Computed values

Crystal, Symmetry, Case, Method, Result
tetragonal Ti2MoHfN4, "P4mm, #99", -, DFT (PBEsol), density of states N(E) averaged over approximately EF ± 0.2 eV 0.476 states/eV per atom; modulus of rigidity (Hill average) 142.8 GPa; E_Hill 369.6 GPa; elastic modulus C11 507.1 GPa; elastic modulus C12 270.3 GPa; elastic modulus C13 128.4 GPa
tetragonal Al2RuTa, "I-4m2, #119", -, DFT (r2SCAN), density of states N(E) averaged over approximately EF ± 0.2 eV 0.413 states/eV per atom; ⟨vF⟩ 4.776 10⁵ m/s; Drude plasma energy ħω_p averaged over directions 4.336 eV; intraband plasma frequency ωp (E ∥ ab) 3.055 eV; free-carrier plasma energy in the c direction 6.144 eV; direction-averaged ρλ 13.98 10⁻¹⁶ Ω m²
cubic YP, "Fm-3m, #225", same cell size and shape as LaP, rev-vdW-DF2, density of states N(E) averaged over approximately EF ± 0.2 eV 0.073 states/eV per atom
cubic AgZnSb, "F-43m, #216", -, DFT (LDA), density of states N(E) averaged over approximately EF ± 0.2 eV 0.296 states/eV per atom; ⟨vF⟩ 10.18 10⁵ m/s